the gas-phase reaction GaMe2(CF3) → GaMe(CF3) + Me was studied in a collision-limit estimate on ωB97M-V//PBE0-D3(BJ) (remark: not checked against measurements), where its log10 of an upper bound on the high-pressure rate constant in s⁻¹ (200 °C) equals -17.4, its log10 of an upper bound on the high-pressure rate constant in s⁻¹ (300 °C) equals -11.2 and its log10 of an upper bound on the high-pressure rate constant in s⁻¹ (400 °C) equals -6.8.

Within r2SCAN molecular dynamics, one impact of a neutral 50 eV Ar atom on (100)-oriented Si slab with a 2×1 reconstruction and every dimer atom singly terminated by Cl (incident 75° off normal, on a line 0.97 Å from Cl 1.9 Å above the top and 0.70 Å from Cl 1.9 Å above the top, slab at 0 K, depth measured down from the highest host atom, negative above it) (remark: one trajectory, not a mean) is found to have a kinetic energy of the slab (at 537.4 fs) of 1.47 eV.

oxygen vacancy in amorphous mixed In–Sn oxide, metal ratio In:Sn = 9:1 (site-averaged, EF at the CBM, relative to ½O2) was studied in r2SCAN (remark: a learned potential made the glass; not checked against measurements; some of its traps are shallow in r2SCAN, and may ionise in a larger cell; at some sites another trap is over 1 eV lower), where its formation energy (charge 0) equals 3.82 eV.

Within r2SCAN, an In atom (bonded to 5 O; 3.87 Å from the defect) at an O vacancy (charge 0; the missing O was bonded to 3 Ga; nearest metals Ga at 1.4 Å, Ga at 1.7 Å, Ga at 2.4 Å, Ga at 3.5 Å and In at 3.6 Å) in a-InGaZnO (In:Ga:Zn = 1:4:1) (remark: not checked against measurements; a learned potential made the glass; with the core hole its sign may differ) is found to have an initial-state In 1s binding-energy shift (relative to its element's mean in the defect-free film) of -0.41 eV and an initial-state In 1s binding-energy shift (relative to the same atom without the defect) of 0.04 eV.

Within PBEsol, cerium-doped HfO2, monoclinic P21/c polymorph, 12.5% cation-site doping (coherent with the (001) plane of the polar phase at +2% biaxial strain, in its own most stable orientation, one SQS supercell (Hf28Ce4O64)) (remark: not checked against measurements) is found to have an energy relative to the polar Pca21 film of -64.7 meV per formula unit.

Within r2SCAN+rVV10, the reaction Si-O + H2 → Si-H + H-O of one molecule with one Si-O bond in vitreous La2Si2O7 (one site chosen for a low-lying TS, bond length 1.63 Å, attacked Si neighbors: 4 O, leaving O neighbors: 1 Si + 2 La, angles to the bond: 99°, 124°) (remark: a learned potential made the glass; other bonds change too; includes a lasting rearrangement of the glass) is found to have a zero-point correction to the energy of the molecule beside the bond before it reacts (relative to the free gas and the empty glass) of 0.15 eV and a zero-point correction to the reaction energy (from the free gas and the empty glass) of 0.24 eV.

CH3CH2CH2CH adsorbed on Al-terminated Ni2Al3(10-11) was studied in optB88-vdW//rev-vdW-DF2 (remark: the same calculation in rev-vdW-DF2 missed its lab check), where its formation energy (against CH4(g) and H2(g)) equals 1.93 eV.

Within HISS, the La_Zr defect in m-zirconia (net magnetization 1 μB (q = 0), 0 μB (q = -1)) (remark: the same atoms are lower as another defect; such values missed their lab check) is found to have an emission width at 0 K (electron capture at charge 0) of 0.70 eV.

Within HSE06 + transition-state theory with a kT/h prefactor, a Ge dangling bond backed by two Si and one Ge near the interface of SiO2 on relaxed Si0.5Ge0.5(001) (0.9 Å into the Si0.5Ge0.5 from interface 1, total charge 0, reaction: Ge-H → bare Ge + H in a nearby bond) (remark: one path at one site in one model; this method missed its lab check) is found to have a log10 of the zero-point-corrected forward rate per second (at 125 °C) of -14.4 and a log10 of the zero-point-corrected forward rate per second (at 400 °C) of -3.0.

an isolated Ir adatom on monolayer MoS2 under 3% biaxial tensile strain was studied in HSE06+D3(BJ)//r2SCAN+rVV10 (remark: the same calculation in r2SCAN+rVV10 missed its lab check on metal adatoms), where its adsorption energy from the free atom (negative if bound) equals -3.327 eV.

Within HSE06, N on O's site next to Zr on Hf's site in monoclinic HfO2 (space group P21/c) (charge 0, spin 1/2, on the O site with 3 Hf at a mean 2.08 Å, about C1 symmetry, nucleus: O with 1 Zr at 2.04 Å and 2 Hf at 2.05 to 2.15 Å, 2.79 Å from the atom with the most spin) (remark: this charge is never the stable one) is found to have an isotropic ¹⁷O hyperfine coupling a of -11.4 MHz, an axial ¹⁷O hyperfine coupling b (A∥ = a + 2b) of -5.46 MHz, a net spin on the atom (in its Voronoi cell) of 0.032 electrons, a net s spin on the atom (in its PAW sphere) of 0.002 electrons and a net p spin on the atom (in its PAW sphere) of 0.027 electrons.

Within optB88-vdW//rev-vdW-DF2, SiHI3* → SiI3* + H* on Si-terminated ZrSi2(021) (c < a < b) (remark: not checked against measurements) is found to have a reaction energy (each species adsorbed separately) of -1.25 eV.

The Cr_Ga defect in indium gallium zinc oxide (space group R3m, No. 160) (modeled as ordered, 1 x 10^20 defects per cm^3 of charge +1 and 2 unpaired spins, ignoring phonon scattering by free carriers, within the RTA at 300 K) was studied in r2SCAN + T-matrix and Boltzmann transport (remark: this method missed its lab check on dopants that give free carriers; the defect's scattering is probably a little low; leaves out scattering by the defect's spin or reorientation; the real, disordered material conducts heat much less well), where its phonon mean free path (below which 50% of the heat is carried) equals 170 nm.

Within r2SCAN, a Zn atom (bonded to 4 O; 2.85 Å from the defect) at interstitial H (charge +1; as a hydroxyl; nearest metals Zn at 2.4 Å, Zn at 2.4 Å, Zn at 2.4 Å, Ga at 2.6 Å and Zn at 2.8 Å) in non-crystalline Ga-Zn oxide of metal composition Ga:Zn = 1:2 (remark: such values missed their lab check; a learned potential made the glass; includes a lasting rearrangement of the glass) is found to have a quadrupole coupling C_Q of ⁶⁷Zn of 23.3 MHz and a field-gradient asymmetry η of 0.15.

CeO2 (space group Fm-3m) (fluorite-type structure, in tension along [100], other stresses relaxed) was studied in r2SCAN (remark: run without spin, though a magnetic state lies lower at the highest stress; past the first instability in r2SCAN), where its volume change (at 37.5% tensile strain) equals 28.6 %, its volume change (at 40% tensile strain) equals 31.4 %, its volume change (at 42.5% tensile strain) equals 34.1 %, its volume change (at 45% tensile strain) equals 36.9 %, its volume change (at 47.5% tensile strain) equals 39.8 % and its volume change (at 50% tensile strain) equals 42.9 %.

Within r2SCAN, Au_Ga at the perfect screw dislocation in gallium arsenide (space group F-43m, No. 216) (Burgers vector 1/2⟨110⟩, line along ⟨110⟩, core structure: glide set, reconstructed with a double period, one defect per 16.0 Å of line) (remark: this method missed its lab check in Si) is found to have a binding energy to the dislocation (positive if they attract, Fermi level 0.14 eV above the valence band) of 1.30 eV and a binding energy to the dislocation (positive if they attract, Fermi level 0.79 eV above the valence band) of 0.82 eV.

Randomly distributed substitutional S on Rh sites in rhodium (space group Fm-3m, No. 225) (c = 5.8/100 per lattice site, no phonons, direction-averaged) was studied in r2SCAN + Kubo-Greenwood on PBEsol geometries (remark: many defects may have changed form on relaxing), where its residual resistivity equals 25.1 μΩ cm and its residual resistivity per defect concentration equals 4.4 μΩ cm per % of sites.

Within DD-r2SCAN, B on Si's site next to P on Si's site in alpha-quartz SiO2 (space group P3221) (net spin 0 μB at charge 0 and 1 μB at charge -1, in a metastable form at charge 0) (remark: one charge is never the lowest (negative U); the carrier changes its orbital on the way; from an extrapolated curve; such barriers missed their lab check, and real ones can be far lower) is found to have a classical capture barrier from the configuration-coordinate curves (electron capture at charge 0) of 0.63 eV, a Marcus capture barrier (electron capture at charge 0) of 0.54 eV and a Marcus capture barrier (hole capture at charge -1) of 1.54 eV.

Within rev-vdW-DF2, the reaction CH* → C* + H* on Al-terminated NiAl(100) (remark: this method missed its lab check) is found to have an activation barrier from the adsorbed reactant of 1.45 eV.

the reaction Ir(MeCp)(cod)* → Ir(MeCp)* + cod* on Ir(111) precovered with 3.7 NH per nm² (1.61 nm² cell, cod: 1,5-cyclooctadiene) was studied in r2SCAN+rVV10//rev-vdW-DF2 (remark: the same calculation in rev-vdW-DF2 missed its lab check on clean surfaces' barriers; the layer has a lower arrangement that the search missed; the layer rearranges into a higher form than its reference, and a lower one may exist; the search may have missed a lower arrangement of the layer; the path may rise further; only an estimate, as no saddle converged), where its activation barrier from the adsorbed reactant equals 2.70 eV and its energy of the transition state relative to the gas-phase reactant equals 1.38 eV.

Within TASK, O on C's site with added H near the interface of SiO2 on the polar faces of 4H-SiC (4.2 Å into the 4H-SiC from interface 1, the Si face, (0001), of 4H-SiC against SiO2) (remark: one site in one model; shallow levels aren't counted) is found to have a stable charge with the Fermi level at the VBM of 4H-SiC of 1 e and a stable charge with the Fermi level at the CBM of 4H-SiC of -1 e.

Within r2SCAN+rVV10//rev-vdW-DF2, the reaction Ru(dmbd)(CO)3* → Ru(dmbd)(CO)2* + CO* on Ru(0001) precovered with 7.5 NH per nm² (1.59 nm² cell, dmbd: 2,3-dimethylbutadiene) (remark: the same calculation in rev-vdW-DF2 missed its lab check on clean surfaces' barriers; the layer has a lower arrangement that the search missed) is found to have an energy of the transition state relative to the gas-phase reactant of -3.47 eV and an energy of the transition state less that on the clean surface, both relative to the gas of 0.75 eV.

Within ωB97M-V/SMD//B3LYP-D4 with no outer waters, [TiF3(OH)(H2O)2]⁻(aq) (octahedral, S = 1/2) is found to have a HOMO energy of -7.010 eV, a LUMO energy (may be a diffuse state) of 0.711 eV, a continuum solvation energy of -350.8 kJ/mol and a dipole moment (about the center of mass) of 7.17 D.

Within rev-vdW-DF2, the reaction CoCp(CO)2* → Co(cyclo[CCHCHCHCH])(CO)2* + H* on Co/Si-terminated CoSi(100) precovered with 14.1 Si per nm² (1.56 nm² surface supercell) (remark: this method missed its lab check on clean surfaces' barriers; the barrier may be too high, as the path starts above the reactants' lowest state; the surface itself rearranges) is found to have an energy of the transition state relative to the gas-phase reactant of 0.12 eV.